* NbAs in I4<sub>1</sub>md, #109, freestanding 0.68-nm-thick (112)-oriented thin film, non-symmetric slab, 6 layers of atoms, niobium-terminated upper face decorated with ordered oxygen adatoms at an areal density of 3.2 nm⁻²: PBEsol + non-self-consistent spin-orbit coupling on rescaled r2SCAN geometries (remark: functionals differ widely on its moments) electronic density of states D(E<sub>F</sub>) per atom of the conducting material 0.744 states/(eV atom)
* indium gallium oxide (amorphous, 1 In per 5 Ga), Ga atom (bonded to 5 O; 3.95 Å from the defect) at an O vacancy holding one H (charge -1; as H on metal; the missing O was bonded to 1 In and 2 Ga; nearest metals Ga at 1.3 Å, Ga at 2.0 Å, In at 2.2 Å, Ga at 3.5 Å and Ga at 3.6 Å): LAK on r2SCAN geometries (remark: such values missed their lab check; a learned potential made the glass; metals trap two of the electrons, and in HSE06 such forms are almost never as stable as charge +1) C_Q(⁷¹Ga) 14.0 MHz
* HF/m-WO<sub>3</sub>(001) at a coverage of 2.8 HF per nm², starting from the clean surface, surface unit cell of 1.08 nm²: r2SCAN+rVV10 q_W from Bader analysis before modification, averaged over surface W that will bond to 1 added F 3.12 e, q_W from Bader analysis, averaged over surface W with 1 bonded added F, after modification 3.22 e, mean d(W–O) of intact back bonds, pre-modification, surface W receiving 1 added F 1.903 angstrom, average backbond length to O after the modification for surface W bound to 1 of the added F (intact backbonds only) 1.905 angstrom
* zinc-blende SiC, boron–oxygen complex (B<sub>C</sub>–O<sub>C</sub>), 3C host, defect with charge +1 and Cs point-group symmetry: PBEsol at r2SCAN's lattice average B–Si bond length over 3 bonds to the defect B 1.896 angstrom, average O–Si bond length over 3 bonds to the defect O 1.940 angstrom